Calculated properties

| compound | space group | theory | remark | result | measured |
|---|---|---|---|---|---|
| Cs2Zr7CI18 | R-3 | r²SCAN+rVV10 | - | E(VB) − E(VB−1) 1.11 eV | - |
| NiIrGa | C2/m | DFT (r2SCAN) | - | 3d orbital population per Ni atom (occupied states) 8.8; occupied Ni 3d band center relative to the Fermi level -1.94 eV; 5d orbital population per Ir atom (occupied states) 8.1; occupied Ir 5d band center relative to the Fermi level -3.03 eV; 4s orbital population per Ga atom (occupied states) 1.1; occupied Ga 4s band center relative to the Fermi level -7.80 eV | - |
| RbLaS2 | R-3m | r²SCAN+rVV10 | - | centre of gravity of the occupied S 3p states with respect to the top of the valence band -0.91 eV | - |
| 10H-SiC | P3m1 | DFT (r2SCAN) | - | Pugh's ratio B/G 1.12; speed of longitudinal sound waves 12.4 km/s; shear-wave speed cs 7.93 km/s; average sound velocity 8.71 km/s; ΘD 1191 K; minimal lattice thermal conductivity (k_min) 3.3 W/(m K) | SiC (3C, F-43m): Debye temperature 1200 K (300 K); SiC (phase not stated): longitudinal speed of sound 12.2 km/s (ceramic, average over several tests, plate impact tests), transverse speed of sound 7.43 km/s (ultrasonic) |
| BaZnP2O7 | P-1 | DFT (r2SCAN) | - | avg. Bader charge (Ba) 1.71 e; avg. Bader charge (Zn) 1.43 e; avg. Bader charge (P) 3.87 e; avg. Bader charge (O) -1.55 e | - |
| Mn4SiO7 | P63 | r²SCAN+U | - | elastic stiffness C11 183 GPa; elastic stiffness C12 91.8 GPa; elastic stiffness C13 85.2 GPa; elastic stiffness C33 295 GPa; elastic stiffness C44 52.8 GPa | - |
| Ba3Ga2Sn2 | Immm | DFT (r2SCAN) | - | colour parameter L* 74; CIELAB a* -4; b* value 1; CIELAB chroma 4 | - |
| PaHSeCl | R3m | r²SCAN+rVV10 | - | occupied Se 4p band center relative to the Fermi level -3.12 eV; 3p orbital population per Cl atom (occupied states) 5.2; occupied Cl 3p band center relative to the Fermi level -5.81 eV | - |
| RaReH9 | P63/mmc | DFT (r2SCAN) | - | distance between the nearest rhenium and hydrogen atoms 1.66 Å; distance between the nearest radium and hydrogen atoms 2.85 Å | - |
| FeTaO4 | Pnc2 | r²SCAN+U | - | 3d orbital population per Fe atom (occupied states) 5.6; centre of gravity of the occupied Fe 3d states with respect to the top of the valence band -5.66 eV; 5d orbital population per Ta atom (occupied states) 2.3; centre of gravity of the occupied Ta 5d states with respect to the top of the valence band -4.09 eV; 2p orbital population per O atom (occupied states) 5.0; centre of gravity of the occupied O 2p states with respect to the top of the valence band -2.73 eV | - |
| Ca2Ce3PuN6 | C2/m | DFT (r2SCAN) | - | distance between the nearest cerium and nitrogen atoms 2.43 Å; distance between the nearest plutonium and nitrogen atoms 2.46 Å; distance between the nearest calcium and nitrogen atoms 2.60 Å | - |
| Ti4InC2As | P-6m2 | DFT (r2SCAN) | - | elastic stiffness C11 263 GPa; elastic stiffness C12 99.6 GPa; elastic stiffness C13 89.5 GPa; elastic stiffness C33 280 GPa; elastic stiffness C44 110 GPa | - |
| Y2Co2Ge2C | C2/m | DFT (r2SCAN) | - | volume 16.0 Å³/atom | - |
| C4H5F2NO2 | P21/c | r²SCAN+rVV10 | - | band gap pressure coefficient -9.0 meV/GPa; calculated change in band gap per unit volumetric strain 0.15 eV; calculated aV (lowest direct gap) 0.15 eV; bulk modulus under hydrostatic loading 16.1 GPa | - |
| La2MnPd3Ge4 | P-4m2 | DFT (r2SCAN) | - | enthalpy of formation -0.82 eV per atom | - |
| Zn3AsIBr2 | Pm | r²SCAN+rVV10 | - | 3d orbital population per Zn atom (occupied states) 10; centre of gravity of the occupied Zn 3d states with respect to the top of the valence band -6.82 eV; 4s orbital population per As atom (occupied states) 1.8; centre of gravity of the occupied As 4s states with respect to the top of the valence band -10.46 eV; 4p orbital population per As atom (occupied states) 4.6; centre of gravity of the occupied As 4p states with respect to the top of the valence band -1.96 eV | - |
| Rb2SrMgH6 | Fm-3m | r²SCAN shifted to the HSE06 gap | - | optical absorption edge at 10 μm⁻¹ (direct transitions only) 4.82 eV; direct optical absorption coefficient α at λ = 589 nm 0.00 per μm; ideal solar conversion efficiency of a 0.5 micron thick PV cell without phonon-assisted absorption 0.0 % | - |
| CaVO3 | P-1 | GW (G₀W₀@HSE06) | - | calculated Eg^dir 1.54 eV; calculated Eg (with SOC) 1.47 eV; Z_VBM 0.73; quasiparticle renormalization factor Z at the CBM 0.74 | - |
| Y3AlVS7 | P63 | DFT (r2SCAN) | - | in-plane (ab) hole effective mass 12 m0; mh* along c 0.89 m0 | - |
| Li3PtIn3O8 | R-3m | DFT (r2SCAN) | - | electron effective mass in the ab plane 0.49 m0; electron effective mass along the c axis 0.63 m0 | - |
| C10H11Br3N4NiO | P-1 | r²SCAN+rVV10 | - | avg. Bader charge (Ni) 1.18 e; avg. Bader charge (C) 0.40 e; avg. Bader charge (O) -1.22 e; avg. Bader charge (N) -1.30 e; avg. Bader charge (H) 0.22 e; avg. Bader charge (Br) -0.43 e | - |
| La3AlGe | C2/m | DFT (r2SCAN) | - | plasma frequency 1.54 eV; root mean square (RMS) electron velocity on the Fermi surface 2.43 ×10⁵ m/s; ρ0 × λ 55.7 ×10⁻¹⁶ Ω m²; minimum plasma frequency 1.24 eV; max. plasma freq. 1.74 eV; figure of merit ρλ along the optimal transport axis 47.7 ×10⁻¹⁶ Ω m² | - |
| C14H15NO2S | P-1 | r²SCAN+rVV10 | - | hole eff. mass (3° from [110]) 4.4 m0; hole effective mass mh* normal to the (001) plane 21 m0 | - |
| PrBiCu2O2Se2 | P4mm | DFT (r2SCAN) | 4f levels left out | formation energy relative to the convex hull 0.0 meV atom⁻¹; density 7.87 g/cm³; ΔEf with SOC -1.372 eV per atom | - |
| NiIr5 | Amm2 | DFT (r2SCAN) | - | N(EF) including spin-orbit coupling 1.06 per eV per atom; binding energy per atom relative to free atoms (SOC included) 6.02 eV per atom | - |
| TlSr2ScBr8 | P2/m | r²SCAN+rVV10 | - | distance between the nearest scandium and bromine atoms 2.63 Å; distance between the nearest strontium and bromine atoms 2.97 Å; distance between the nearest thallium and bromine atoms 3.12 Å | - |
| CaMn2C2 | I4/mmm | DFT (r2SCAN) | - | wavelength of the reflectance dip 410 nm; minimum reflectance of the dip 27 % | - |
| RhCu5Au6 | Immm | DFT (r2SCAN) | - | plasma frequency 5.57 eV; root mean square (RMS) electron velocity on the Fermi surface 6.50 ×10⁵ m/s; ρ0 × λ 11.3 ×10⁻¹⁶ Ω m²; minimum plasma frequency 5.39 eV; max. plasma freq. 5.90 eV; figure of merit ρλ along the optimal transport axis 10.7 ×10⁻¹⁶ Ω m² | - |
| C15H16N2O5S | P-1 | r²SCAN + spin-orbit coupling | - | valence-band spin splitting 0.00 meV; valence-band spin-splitting constant 0.00 eV Å; spin splitting of the conduction band 0.00 meV; coefficient α of the linear-in-k spin splitting in the conduction band 0.00 eV Å | - |
| C11H14N2OS | P-1 | r²SCAN+rVV10 | - | avg. Bader charge (C) 0.22 e; avg. Bader charge (H) 0.11 e; avg. Bader charge (O) -1.22 e; avg. Bader charge (N) -1.33 e; avg. Bader charge (S) -0.05 e | - |
| Ni3Zn2Al | P4/mmm | DFT (r2SCAN) | - | G-modulus 49.9 GPa; modulus of elasticity 136 GPa; Poisson's coefficient ν 0.37; density 7.94 g/cm³; bulk modulus under hydrostatic loading 171 GPa; universal elastic anisotropy index 16 | - |
| Cs2LiAuCl6 | I4/mmm | r²SCAN+rVV10 | - | in-plane (ab) hole effective mass 4.4 m0; mh* along c 1.7 m0 | - |